Calculated properties

At the TASK on r2SCAN geometries level, R3m InGaZnO<sub>4</sub> with 11.1% of the Zn atoms replaced by Y (1.4×10²¹ cm⁻³) (crystal with Ga and Zn in separate layers, periodic array of neutral dopants, at the undoped r2SCAN lattice, no spin-orbit coupling) (remark: not checked against measurements) shows a rigid-band Fermi level above the CBM of the pristine host at the same electron density of 1.249 eV and an electronic density of states at E<sub>F</sub> from the undoped band structure, rigidly filled with the same number of conduction electrons of 2.1e+21 per eV per cm³.

At the r2SCAN+rVV10 level, monolayer ZrOF<sub>2</sub> (NbOI<sub>2</sub> type) (lowest form kept from a search in a 1×1 cell, on the polar form's lattice, space group Pmma) (remark: not checked against measurements; it has no polar well; only roughly relaxed, and may have returned to the polar or another known form) shows a ΔE relative to the polar phase of -245.00 meV per 8-atom cell, an absolute value of the vacuum-level step across it of 0.00 V and a thickness measured from the bottom atomic plane to the top atomic plane of 2.42 Å.

At the HSE06 ΔSCF on r2SCAN geometries level, the metal atom (of those within 4 Å) whose 1s level changes most at interstitial H (charge +1) in InGaZnO<sub>4</sub> (amorphous, quench rate = 3 K/ps) (remark: not checked against measurements; a learned potential made the glass; without the cell's charged background, about 0.2 eV higher per unit of positive charge; some sites include a lasting rearrangement of the glass) shows a ΔE<sub>B</sub>(Ga 2p) relative to the Ga average in the defect-free film (mean of 8 sites where the atom is Ga) of 0.04 eV, a Ga 2p XPS binding-energy shift from the element's average in the defect-free film (lowest of 8 sites occupied by Ga) of -0.58 eV, a Ga 2p BE shift vs. the defect-free film's Ga mean (highest of 8 sites occupied by Ga) of 0.53 eV, a ΔE<sub>B</sub>(In 3d) relative to the In average in the defect-free film (mean of 18 sites where the atom is In) of 0.20 eV, an In 3d XPS binding-energy shift from the element's average in the defect-free film (lowest of 18 sites occupied by In) of -0.19 eV and an In 3d BE shift vs. the defect-free film's In mean (highest of 18 sites occupied by In) of 0.69 eV.

According to r2SCAN meta-GGA, C_2O≡Si• near the interface of SiO<sub>2</sub> on 3C-SiC(001) (0.8 Å into the 3C-SiC from interface 1, total charge 0, reaction: Si• + H2 → Si-H + H) (remark: one path at one site in one model; the reactants have a lower arrangement; the products have a lower arrangement; the same calculation in HSE06 missed its lab check) has an energy of the final state relative to the initial state of 0.67 eV.

At the rev-vdW-DF2 level, F at a subsurface interstitial site of Al-terminated NiAl(100) (the most weakly bound atom of an adsorbed layer of 4.5 F atoms/nm² (3 per cell), with the others left on the surface, most stable site 2.15 to 4.3 Å deep) (remark: this method missed its lab check on pure metals; reference state: metastable, as a structure with another adatom moved lies lower) shows a ΔE vs. F(ads) of 4.58 eV.

According to r2SCAN meta-GGA, a suspended 1.47 nm diameter [100]-oriented nanowire of TiSi<sub>2</sub> [Cmcm] (42 atoms per repeat, as Ti14Si28) (remark: not checked against measurements; magnetic here, unlike the bulk, perhaps spuriously) has an excess energy with respect to bulk at 0 K of 0.474 eV/atom and a (E − E<sub>bulk</sub>)/A at 0 K (A the nominal surface area) of 1.96 J/m^2.

At the G0W0@ωB97X-D3(BJ)//ωB97X-D3(BJ) level, gaseous Ga(acac)2 (name: bis(acetylacetonato)gallium) (remark: not checked against measurements) shows a negative of the energy of occupied level 13 relative to vacuum, counted from the highest, degenerate levels grouped of 12.4 eV, a negative of the energy of occupied level 14 relative to vacuum, counted from the highest, degenerate levels grouped of 12.8 eV, a negative of the energy of occupied level 15 relative to vacuum, counted from the highest, degenerate levels grouped of 13.2 eV, a negative of the energy of occupied level 16 relative to vacuum, counted from the highest, degenerate levels grouped of 13.4 eV, a negative of the energy of occupied level 17 relative to vacuum, counted from the highest, degenerate levels grouped of 13.4 eV and a negative of the energy of occupied level 18 relative to vacuum, counted from the highest, degenerate levels grouped of 13.4 eV.

According to optB86b-vdW on r2SCAN geometries, diffusion of interstitial Ir in Nb [Im-3m] (remark: not checked against measurements; activation energies built on it missed their lab check) has a barrier to long-range 3D migration of 0.07 eV.

At the HSE06 hybrid DFT level, the vacancy-Ga pair (v<sub>O</sub>–Ga<sub>Al</sub>) in θ-Al<sub>2</sub>O<sub>3</sub> (charge +1, spin 1/2, on the Al site with 4 O at a mean 1.77 Å and the O site with 3 Al at a mean 1.83 Å, about Cs symmetry, nucleus: O with 3 Al at 1.77 to 1.89 Å, 3.39 Å from the atom with the most spin, mean of 2 alike) (remark: this charge is never the stable one) shows an a<sub>iso</sub>(¹⁷O) of -6.65 MHz, an axial component of the ¹⁷O hyperfine tensor, (A∥ − A<sub>iso</sub>)/2 of -1.87 MHz, a ¹⁷O NQCC of 3.60 MHz, a η<sub>EFG</sub> of 0.12, a net unpaired spin inside the atomic Voronoi polyhedron of 0.014 electrons and a net s-electron spin within the atom's projector augmented-wave sphere of 0.001 electrons.

At the r2SCAN meta-GGA level, a Si vacancy close to the SiO<sub>2</sub>/strained Si<sub>0.75</sub>Ge<sub>0.25</sub>(110) interface (in-plane lattice constant of Si) (8.5 Å into the Si0.75Ge0.25 from interface 2, at a site bonded to 1 Ge + 3 Si, Fermi level at the VBM of Si0.75Ge0.25, against Si) (remark: one site in one model; not checked against measurements) shows an E<sub>form</sub>(q = -1) of 3.81 eV.

According to r2SCAN on HSE06 geometries, C on N's site next to a vacancy of N in BN [F-43m] (charge -1, spin 1/2, about Cs symmetry, nucleus: B with 4 N at 1.54 to 1.57 Å, 5.16 Å from the atom with the most spin, mean of 2 alike) (remark: in a test radical the isotropic part was over 25% off the all-electron value) has an a<sub>iso</sub>(¹¹B) of 9.31 MHz and an A<sub>dip</sub>(¹¹B) (A∥ = A<sub>iso</sub> + 2A_dip) of 1.13 MHz.

At the HSE06 hybrid DFT level, the Si-Ga pair (Si<sub>As</sub>–Ga<sub>As</sub>) in cubic GaAs (charge +1, spin 1, about Cs symmetry, nucleus: As with 4 Ga at 2.42 to 2.47 Å, 4.03 Å from the atom with the most spin, mean of 2 alike) (remark: the ground state is unsure; the sign means little, as η is near 1) shows an arsenic-75 quadrupolar coupling constant C<sub>Q</sub> of -28.8 MHz and a η<sub>EFG</sub> of 0.96.